Computed values

UO3 (space group Pm-3m)
functional: r2SCAN+U
theoretical density: 6.68 g/cm3
energy relative to the most stable decomposition products: 24 meV/atom
experiment: density 6.69 g/cm³ (δ, cubic)

Cd<sub>15</sub>Be<sub>8</sub>ZrO<sub>24</sub> (space group P1)
functional: r²SCAN
theoretical density: 6.36 g/cm3
energy relative to the most stable decomposition products: 121 meV/atom
E<sub>coh</sub> per atom: 4.35 eV per atom
DOS at E<sub>F</sub>: 0.06 per eV per atom

manganese disilicide (MnSi<sub>2</sub>) (space group I4/mmm)
functional: r²SCAN
theoretical density: 5.28 g/cm3
energy relative to the most stable decomposition products: 40 meV/atom
E<sub>coh</sub> per atom: 4.38 eV per atom
DOS at E<sub>F</sub>: 0.17 per eV per atom
experiment: MnSi2 (tetragonal): density 5.24 g/cm³

Co7O2(AsO6)(AsO4) (space group Imma)
functional: r2SCAN+U
theoretical density: 5.57 g/cm3
energy relative to the most stable decomposition products: -34 meV/atom

Ba2CaMoO6 (space group Fm-3m)
functional: r²SCAN
theoretical density: 5.70 g/cm3
energy relative to the most stable decomposition products: -46 meV/atom
E<sub>coh</sub> per atom: 5.83 eV per atom

VS<sub>4</sub>I (space group C2/c)
functional: r²SCAN
theoretical density: 2.84 g/cm3
energy relative to the most stable decomposition products: 22 meV/atom
E<sub>coh</sub> per atom: 3.49 eV per atom
DOS at E<sub>F</sub>: 0.29 per eV per atom

Y16CoSe15S16 (space group P1)
functional: r²SCAN
theoretical density: 4.58 g/cm3
energy relative to the most stable decomposition products: 26 meV/atom
E<sub>coh</sub> per atom: 5.19 eV per atom
DOS at E<sub>F</sub>: 0.01 per eV per atom

Al<sub>2</sub>CS (space group P-4m2)
functional: r²SCAN
theoretical density: 2.68 g/cm3
E<sub>coh</sub> per atom: 5.11 eV per atom

Ba<sub>16</sub>Co<sub>15</sub>RhO<sub>48</sub> (space group P-1)
functional: r2SCAN+U
theoretical density: 6.12 g/cm3
energy relative to the most stable decomposition products: 2 meV/atom

Ho4In3 (space group R-3)
functional: r2SCAN+rVV10
theoretical density: 9.08 g/cm3
energy relative to the most stable decomposition products: 37 meV/atom
DOS at E<sub>F</sub>: 0.72 per eV per atom

Hg13Cd2 (space group R-3m)
functional: r2SCAN+rVV10
theoretical density: 12.47 g/cm3
E<sub>coh</sub> per atom: 0.78 eV per atom
DOS at E<sub>F</sub>: 0.34 per eV per atom

Ba<sub>24</sub>Sr<sub>7</sub>GeO<sub>32</sub> (space group R3m)
functional: r²SCAN
theoretical density: 5.72 g/cm3
energy relative to the most stable decomposition products: 53 meV/atom
E<sub>coh</sub> per atom: 5.17 eV per atom

KTlGeTe<sub>5</sub> (space group I4/mcm)
functional: r²SCAN
theoretical density: 5.80 g/cm3
energy relative to the most stable decomposition products: 16 meV/atom
E<sub>coh</sub> per atom: 2.65 eV per atom

FeIr<sub>5</sub> (space group C2/m)
functional: r²SCAN
theoretical density: 20.22 g/cm3
energy relative to the most stable decomposition products: 33 meV/atom
E<sub>coh</sub> per atom: 6.77 eV per atom
DOS at E<sub>F</sub>: 0.79 per eV per atom

Ba<sub>3</sub>Tc<sub>2</sub>O<sub>8</sub> (space group R-3m)
functional: r²SCAN
theoretical density: 5.58 g/cm3
energy relative to the most stable decomposition products: 66 meV/atom
E<sub>coh</sub> per atom: 5.56 eV per atom

PtSnTe (space group Pca2<sub>1</sub>)
functional: r²SCAN
theoretical density: 10.45 g/cm3
energy relative to the most stable decomposition products: -93 meV/atom
E<sub>coh</sub> per atom: 4.30 eV per atom

Sc<sub>3</sub>NiSi<sub>3</sub> (space group C2/m)
functional: r2SCAN+rVV10
theoretical density: 3.98 g/cm3
energy relative to the most stable decomposition products: -1 meV/atom
E<sub>coh</sub> per atom: 5.48 eV per atom
DOS at E<sub>F</sub>: 0.46 per eV per atom

Ca2InN (space group Cmcm)
functional: DFT-LDA
theoretical density: 4.25 g/cm3
energy relative to the most stable decomposition products: -18 meV/atom
DOS at E<sub>F</sub>: 0.31 per eV per atom
experiment: Ca2InN (orthorhombic): density 3.915 g/cm³ (single crystal, 160 K, X-ray density from lattice parameters)

ZrFe<sub>3</sub> (space group P6<sub>3</sub>/mmc)
functional: r²SCAN
theoretical density: 7.53 g/cm3
energy relative to the most stable decomposition products: 24 meV/atom
E<sub>coh</sub> per atom: 5.05 eV per atom
DOS at E<sub>F</sub>: 0.49 per eV per atom

thiospinel copper thiochromite
functional: r²SCAN
theoretical density: 4.13 g/cm3
energy relative to the most stable decomposition products: -61 meV/atom
E<sub>coh</sub> per atom: 4.13 eV per atom
DOS at E<sub>F</sub>: 0.28 per eV per atom

TaFeGe (space group P-62m)
functional: r²SCAN
theoretical density: 11.90 g/cm3
energy relative to the most stable decomposition products: -16 meV/atom
E<sub>coh</sub> per atom: 5.75 eV per atom
DOS at E<sub>F</sub>: 0.46 per eV per atom

Ir<sub>3</sub>Al<sub>4</sub> (space group Pnma), no spin
functional: r²SCAN
theoretical density: 10.69 g/cm3
E<sub>coh</sub> per atom: 5.84 eV per atom
DOS at E<sub>F</sub>: 0.45 per eV per atom

SnSb<sub>2</sub>Te<sub>4</sub> (space group R-3m)
functional: r2SCAN+rVV10
theoretical density: 6.34 g/cm3
energy relative to the most stable decomposition products: 0 meV/atom
E<sub>coh</sub> per atom: 2.87 eV per atom
experiment: density 6.493 g/cm³ (trigonal, calculated from lattice parameters)

ordered MgSe<sub>0.5</sub>S<sub>0.5</sub> (space group P-4m2)
functional: r2SCAN+rVV10
theoretical density: 2.75 g/cm3
energy relative to the most stable decomposition products: 45 meV/atom
E<sub>coh</sub> per atom: 3.89 eV per atom

HgSbP (space group P3m1)
functional: r2SCAN+rVV10
theoretical density: 8.17 g/cm3
energy relative to the most stable decomposition products: 122 meV/atom
E<sub>coh</sub> per atom: 2.24 eV per atom
DOS at E<sub>F</sub>: 0.26 per eV per atom

1T-TaS2 (space group P-3m1)
functional: vdW-DF-cx
theoretical density: 7.24 g/cm3
energy relative to the most stable decomposition products: 23 meV/atom
DOS at E<sub>F</sub>: 0.48 per eV per atom
experiment: density 7.16 g/cm³ (1s, x-ray)

DyPaO<sub>4</sub> (space group P4/mmm)
functional: r²SCAN
theoretical density: 9.86 g/cm3
energy relative to the most stable decomposition products: -162 meV/atom

Sc<sub>16</sub>Cu<sub>32</sub>AuGa<sub>15</sub> (space group Im-3m), no spin
functional: r²SCAN
theoretical density: 7.17 g/cm3
E<sub>coh</sub> per atom: 4.07 eV per atom
DOS at E<sub>F</sub>: 0.358 per eV per atom

Ba<sub>3</sub>Ag<sub>11</sub> (space group Immm)
functional: r2SCAN-L
theoretical density: 7.59 g/cm3
DOS at E<sub>F</sub>: 0.33 per eV per atom

Ag<sub>2</sub>SnSeS<sub>2</sub> (space group Cmc2<sub>1</sub>)
functional: r²SCAN
theoretical density: 5.16 g/cm3
energy relative to the most stable decomposition products: 13 meV/atom
E<sub>coh</sub> per atom: 3.20 eV per atom

Ho<sub>2</sub>MgTiO<sub>6</sub> (space group P2<sub>1</sub>/c)
functional: HSE
theoretical density: 7.44 g/cm3
energy relative to the most stable decomposition products: 11 meV/atom

Ce<sub>3</sub>Pt<sub>4</sub> (space group R-3)
functional: r²SCAN
theoretical density: 12.83 g/cm3
energy relative to the most stable decomposition products: 4 meV/atom
E<sub>coh</sub> per atom: 6.13 eV per atom
DOS at E<sub>F</sub>: 1.30 per eV per atom